Calculated properties

TiPdSi (110) (Pnma, #62) (d$_{slab}$ = 9.7 Å) was studied in EV93, where its work function equals 3.62 eV. Within r²SCAN, TaV$_{2}$Si$_{6}$ (001) (C222, #21) (d$_{slab}$ = 12.8 Å) is found to have a work function of 4.30 eV. Within PBEsol, a slab cut parallel to the (001) plane of SrCuSn$_{2}$ (thickness ~9 Å, Ge replacing the outermost Sn atoms) is found to have a work function of 3.88 eV. Within HSE06+D3(BJ), an atomically thin sheet of GeSeTe (P3m1, #156) (2L) (remark: doubtful) is found to have a work function of 5.32 eV. Within r²SCAN, the (100) surface of BaCaLa (P4/nmm) (3.9 Å film) (remark: doubtful: a label or description may not fit the structure that was computed) is found to have a work function of 2.45 eV. Within PBEsol, the (010) surface of In2AlSb3 (Cm) (11.5 Å film) is found to have a work function of 4.39 eV. Within rev-vdW-DF2, a sheet of WMo3ReS10 (Cm) (1 layer) is found to have a work function of 4.12 eV. Sc$_{8}$Te (10-10) (P-62m, #189) (d$_{slab}$ = 14.5 Å) was studied in LDA, where its work function equals 2.73 eV. Within HLE17, ordered Hf$_{0.5}$Ti$_{0.5}$N (001) (I4$_{1}$/amd, #141) (d$_{slab}$ = 4.4 Å) (remark: doubtful: the run may have ended in a false, metastable or unconverged electronic or spin state) is found to have a work function of 2.67 eV. TaNbN (010) (P2$_{1}$/m, #11) (d$_{slab}$ = 9.3 Å) was studied in HSE12, where its work function equals 3.48 eV. Within HISS, an atomically thin sheet of Hf$_{2}$NbTe$_{6}$ (C2/m, #12) (1L) is found to have a work function of 4.84 eV. A slab cut parallel to the (100) plane of SrAg$_{2}$GaS$_{4}$ (film thickness ~10 Å, plane indexed on the ordered lattice, Te replacing the outermost S atoms) was studied in PBEsol, where its work function equals 5.63 eV. Within LDA, Ru$_{2}$RhAl$_{3}$ (110) (P4/mmm, #123) (d$_{slab}$ = 8.4 Å) is found to have a work function of 5.00 eV. Within PBEsol, LiRuO$_{3}$ (001) (Pnma, #62) (d$_{slab}$ = 10.0 Å) is found to have a work function of 5.67 eV. The (110) surface of V2Pd3 (I4/mmm) (5.7 Å film) was studied in HSE06, where its work function equals 4.48 eV. Within HSE06, a slab cut parallel to the (001) plane of Fe$_{3}$Co$_{4}$ (~10 Å slab cut parallel to {100} of the cubic parent structure, with Mn occupying the outermost Co sites) is found to have a work function of 3.51 eV. As on the S site (next to 2 Mo and 1 W) in a sheet of ordered W$_{0.5}$Mo$_{0.5}$SSe (1-in-12 replacement) was studied in HSE06 (remark: doubtful), where its work function equals 5.34 eV. Within r²SCAN, PdAgO$_{2}$ (001) (P2/m, #10) (d$_{slab}$ = 8.4 Å) is found to have a work function of 5.60 eV. A (110) film of Ir4Co5 (about 11 Å thick ({100} on the underlying cubic axes)) was studied in PBEsol, where its work function equals 5.19 eV. Hf$_{2}$NbVN$_{4}$ (010) (Cm, #8) (d$_{slab}$ = 4.7 Å) was studied in r2SCAN+D3(BJ), where its work function equals 3.55 eV. CoNiSi (001) (Pnma, #62) (d$_{slab}$ = 3.5 Å) was studied in TM, where its work function equals 4.37 eV. Pd$_{3}$AuSn (001) (C2/c, #15) (d$_{slab}$ = 4.6 Å) was studied in OFR2, where its work function equals 4.90 eV. PdAu$_{2}$Zn$_{6}$ (100) (C2/m, #12) (d$_{slab}$ = 12.5 Å) was studied in LDA, where its work function equals 4.27 eV. A (100) film of Cr5Mn (about 13 Å thick ({100} on the underlying cubic axes), with Mo for the outermost Cr) was studied in r²SCAN, where its work function equals 4.64 eV.